Computed values

DFT-PBE predicts that a ruthenium atom occupying an iron lattice site (site 1 of 2) in orthorhombic intermetallic NiFe in Cmmm (1 in 18) has a length of lattice vector a of 3.598 angstrom, a b-axis lattice constant of 10.76 angstrom, a c-axis lattice parameter of 3.547 angstrom, an avg. dopant–NN distance (12 neighbors) of 2.546 angstrom and a ΔV_atom/V_atom of 0.678 %.

DFT-PBE predicts that trigonal potassium sodium chloride (K2NaCl3) in P-3m1 has a length of lattice vector a of 4.335 angstrom and a c-axis lattice parameter of 10.73 angstrom.

DFT-PBE gives a film, in (11-20) orientation, of intermetallic AuPdSn2 (about 8 Å thick) a length of lattice vector a of 5.694 angstrom, a b-axis lattice constant of 7.324 angstrom, an average nearest-neighbor distance of 2.747 angstrom and a thickness t measured between outermost atomic centres of 6.384 angstrom.

DFT-PBE predicts that TaBi in I41md has a length of lattice vector a of 3.839 angstrom, a c-axis lattice parameter of 12.59 angstrom, a volumetric mass density of 13.96 g cm⁻³, an average nearest-neighbor distance of 2.880 angstrom and an average bond length from Ta to its 6 closest atoms of 2.889 angstrom.